Calculated properties

Crystal  Functional  Remark  Result
Σ41 (443)[1-10] symmetric tilt grain boundary in bcc Ta  r²SCAN  not checked against measurements; may depend on the cell's size  work of separation from the relaxed surface energies of the pristine crystal 4.42 J m⁻²
bcc Fe Σ25(534)[11-2] symmetrical tilt grain boundary  r²SCAN  not checked against measurements; r2SCAN probably overstates its magnetism  work of separation from the relaxed surface energies of the pristine crystal 4.11 J m⁻²
boundary of a (21-31) twin in WC (structure type WC)  r²SCAN  not checked against measurements  work of separation from the relaxed surface energies of the pristine crystal 4.94 J m⁻²; bulk work of separation W_sep for the same planes as the GB 8.64 J m⁻²
Σ85 (760)[001] symmetric tilt grain boundary in fcc Al  r²SCAN  not checked against measurements; may depend on the cell's size  work of separation from the relaxed surface energies of the pristine crystal 1.88 J m⁻²
the Σ11 (332)[1-10] symmetric tilt grain boundary in rock-salt TiN  r²SCAN  not checked against measurements  work of separation from the relaxed surface energies of the pristine crystal 4.23 J m⁻²; bulk work of separation W_sep for the same planes as the GB 6.53 J m⁻²
the (22-43)[1-100] symmetric tilt grain boundary in hcp Re  r²SCAN  not checked against measurements; may depend on the cell's size  work of separation from the relaxed surface energies of the pristine crystal 5.83 J m⁻²
Σ61 (954)[-111] symmetric tilt grain boundary in bcc W  r²SCAN  not checked against measurements  work of separation from the relaxed surface energies of the pristine crystal 5.67 J m⁻²; bulk work of separation W_sep for the same planes as the GB 7.61 J m⁻²